DFT results

Ca3SrBaTe5 [No. 8] | PET-OMAD-S+D3(BJ) (machine-learned potential) | energy of formation -1.70 eV per atom